Ta2PtNiCu2Al2 (P-4m2); HSE06; min. optical phonon freq. at Γ (imag. as negative): 46.19 cm^-1
Hf8Ru3Au (P4/mmm); PET-OMat-S (machine-learned potential); min. optical phonon freq. at Γ (imag. as negative): 30.84 cm^-1
monoclinic Cd3Al2P4 (C2/c, #15); PBEsol; min. optical phonon freq. at Γ (imag. as negative): 40.58 cm^-1
orthorhombic SrB2S4 (Cccm, #66); PBEsol; min. optical phonon freq. at Γ (imag. as negative): 51.94 cm^-1
monoclinic C22H14N2 (P2_1/c, #14), at a pressure of 3 GPa; HSE06+D3(BJ); min. optical phonon freq. at Γ (imag. as negative): 53.79 cm^-1
orthorhombic FeCoPd2 (Pmmm, #47); SevenNet-l3i5 (machine-learned potential); min. optical phonon freq. at Γ (imag. as negative): 78.50 cm^-1
orthorhombic Ag7Al (Fmmm, #69); EAM (force field); min. optical phonon freq. at Γ (imag. as negative): 67.90 cm^-1
orthorhombic Y2Ni3 (Cmce, #64); SevenNet-0 (machine-learned potential); min. optical phonon freq. at Γ (imag. as negative): 60.84 cm^-1